Simulation summary

rhombohedral Be$_{3}$Ba$_{3}$AsP$_{2}$H$_{3}$ (space group R3, no. 146); WC (remark: doubtful: it includes the strain energy of another functional's geometry); mixing enthalpy with respect to P3m1 BaBePH and P3m1 BaBeAsH 0.263 meV/atom